Computed values

When U₂Mn₃Si (space group P6₃/mmc) (spin-restricted) is calculated with r2SCAN, the density is 12.98 g/cm³, the cohesive energy is 4.24 eV/atom and the states at Fermi level is 1.602 per eV per atom. We ran r2SCAN on MnHF (space group Pmn2₁) and found that its largest altermagnetic splitting is 0.53 eV, its mean altermagnetic splitting is 0.129 eV and its lead of the best altermagnetic order over the best other is 4.9 meV per magnetic atom. We ran r²SCAN+rVV10 on La(OH)Se·2H2O (space group Amm2) and found that its formation energy is -1.50 eV per atom. When MnNi₂Zn₂ (space group P4/m) is calculated with r2SCAN, the largest atomic moment is 3.67 μB, the magnetisation is 0.73 T, the size of the spin polarisation at Fermi level is 0.0 % and the lead of parallel spins over the best other order is 54 meV per magnetic atom. We ran r²SCAN+U on KCr₂F₇ (space group Imma) and found that its volume is 14.2 Å³ per atom. When ScZr₂H₅ (space group P3m1) is calculated with r2SCAN, the volume is 10.1 Å³ per atom. We ran r²SCAN+rVV10 on LiClO4 (space group P-1) and found that its density is 2.46 g/cm³ and its cohesive energy is 3.09 eV/atom. As measured, LiClO4 (orthorhombic, Pnma) has a density of 2.428 g/cm³. We ran PBEsol+DMFT at 600 K with a fixed double counting on YFe₂Ge₂ (space group I4/mmm) (double counting: fixed, kelvin: 600) and found that its magnetic ions' share of the states at the poorer edge of the gap by DMFT, taken as 0 if there is no gap or a wide band sets it is 0.0 %. We ran r2SCAN on the (100) face of Hf₈Rh₅B₆ (space group Pm-3m) and found that its surface energy is 1.62 J/m². When Nb3InH (space group Ama2) is calculated with r2SCAN, the volume is 15.5 Å³ per atom. We ran r2SCAN on Lu₂HfRe₅Al (space group R-3m) and found that its density is 15.65 g/cm³, its cohesive energy is 6.67 eV/atom and its states at Fermi level is 0.55 per eV per atom. We ran r2SCAN on ReGe2 (space group C2/m) and found that its magnetic moment is 0.00 μB per atom.